Computed values

| Crystal | Space group | Case | Method | Result |
|---|---|---|---|---|
| monoclinic Sc₂AlNbO₇ | C2/m, No. 12 | C2/m site ordering, fraction of unlike pairs = 0% | DFT-PBEsol | volume 13.1 Å³/atom |
| orthorhombic Mg₂FeO₄ | Cmmm, No. 65 | ferromagnetic alignment | MS-B86bl | net magnetic moment 0.29 μB/atom |
| trigonal TiMo₃V₂N₆ | P3m1, No. 156 | - | PET-OMat-S (machine-learned potential) | bulk modulus 320 GPa |
| monoclinic ordered InSe₁.₂₅S₀.₇₅ | Cm, No. 8 | Cm site ordering, fraction of unlike pairs = 40% | HSE06+D3 | density 5.192 g/cm³; mean distance to the nearest neighbour 2.461 Å; lattice constant a 22.44 Å; lattice constant b 3.849 Å; lattice constant c 7.194 Å; β of the conventional cell 102.0 ° |